DFT results

Q: What does rev-vdW-DF2 give for NbVW (Imma)?
A: The density of states within about 0.4 eV of the Fermi level is 0.600 states/eV per atom.